A Si dangling bond (backed by three N) (charge 0; spin moment 1 μB; 2.3 Å into the amorphous Si3N4 from the interface; nearest its centre are Si at 0.0 Å, N at 1.7 Å and N at 1.8 Å) in a stack of SiO2 on Si3N4 (model 2) was studied in PBEsol on HSE06 geometries (remark: atoms' shifts narrowly missed their lab check; one small model of the interface), where its initial-state shift in the 2p binding energy of one silicon atom caused by the defect centered 0.0 Å away equals 0.17 eV, its initial-state shift in the 1s binding energy of one nitrogen atom caused by the defect centered 1.7 Å away equals 0.05 eV, its defect-induced ΔE_B(N 1s) (initial state, averaged over 2 atoms 1.8 Å from the defect center) equals 0.04 eV, its initial-state shift in the 1s binding energy of one oxygen atom caused by the defect centered 2.3 Å away equals 0.13 eV, its initial-state shift in the 2p binding energy of one silicon atom caused by the defect centered 2.6 Å away equals 0.03 eV and its defect-induced ΔE_B(Si 2p) (initial state, averaged over 2 atoms 2.8 Å from the defect center) equals 0.01 eV.

MoCl5 adsorbed on a full inhibitor layer of butanethiol (bound by BuSH → C4H9S* + ½ H2; 5.7 per nm²), less one molecule per cell, on bare Ru(0001) (1.57 nm² cell) was studied in r²SCAN+rVV10 (remark: it binds more strongly between the inhibitors; the adsorbed precursor is ionized, so this holds only at about one per cell), where its smallest separation between an Cl atom of the molecule and an H atom of an inhibitor equals 2.55 Å, its height of the precursor Mo atom above the topmost heavy atom of the undisturbed layer equals 0.3 Å and its net Bader charge on the adsorbed molecule equals -0.87 e.